Simulation summary

hexagonal WAsI [P-6m2]; DFT-LDA; density of states N(E) averaged over approximately EF ± 0.2 eV 0.773 states/eV per atom
hexagonal Pd2Ge [P63/mmc], 15 GPa; GGA-PBE; density of states N(E) averaged over approximately EF ± 0.2 eV 0.444 states/eV per atom
monoclinic Ga3PBiSb [Cm]; GGA-PBEsol (remark: doubtful); density of states N(E) averaged over approximately EF ± 0.2 eV 0.032 states/eV per atom
orthorhombic Ni2PtMn [Pmmm], uniaxial strain ∥ [001]: +1%; DFT-LDA; density of states N(E) averaged over approximately EF ± 0.2 eV 1.439 states/eV per atom; average vF 2.068 10⁵ m/s; spin polarisation near the Fermi level -5.21 %; maximum local spin moment 3.307 μB